At the HSE level, FeVY2O2Se4 (C2/m) (remark: doubtful) shows an enthalpy of mixing ΔH_mix from the C2/m end members YVOSe2 and YFeOSe2 of 23.34 meV/atom.